SbSe$_{11}$Cl$_{6}$ [Cm], far configuration; evGW0@PBEsol (remark: doubtful: the cells may differ in a second way, such as a distortion that only some of them made, so their differences needn't come from the stated change); calculated widest gap near the Fermi level 0.881 eV; calculated gap between filled and empty levels 0.881 eV
barium iron fluoride (BaFe$_{2}$F$_{8}$) [C2], neutral F-site vacancy (site 2 of 4), periodic cell with 33 atoms; GGA-PBEsol; calculated widest gap near the Fermi level 1.423 eV; calculated gap between filled and empty levels 0.000 eV
CuIrGeS$_{4}$ [Imma], neutral S-site vacancy (next to 1 Cu, 1 Ge and 2 Ir), periodic cell with 28 atoms; HSE; calculated widest gap near the Fermi level 1.062 eV; calculated gap between filled and empty levels 1.062 eV
Ga$_{2}$Al$_{2}$PAs$_{3}$ [Amm2]; r²SCAN0; calculated widest gap near the Fermi level 2.790 eV; calculated gap between filled and empty levels 2.790 eV
Pb$_{4}$Sn$_{4}$SeTe$_{7}$ [Cm], neutral antisite Pb on the Te sublattice (site 1 of 7), periodic cell with 48 atoms; r²SCAN (remark: doubtful: the cells may differ in a second way, such as a distortion that only some of them made, so their differences needn't come from the stated change); calculated widest gap near the Fermi level 0.367 eV; calculated gap between filled and empty levels 0.000 eV
lanthanum yttrium lutetium oxide (La$_{2}$YLu$_{3}$O$_{9}$) [P3m1], substitutional S impurity at the O site (site 7 of 9), 2.78% S doping; TASK; calculated widest gap near the Fermi level 4.745 eV; calculated gap between filled and empty levels 4.745 eV
In2Al3P5 [C2], Cd substituting for In, 1 in 6; HSE; calculated widest gap near the Fermi level 2.293 eV; calculated gap between filled and empty levels 0.000 eV
hilgardite-1A (Ca$_{2}$H$_{2}$B$_{5}$O$_{10}$Cl); RS-DDH; calculated widest gap near the Fermi level 8.501 eV; calculated gap between filled and empty levels 8.501 eV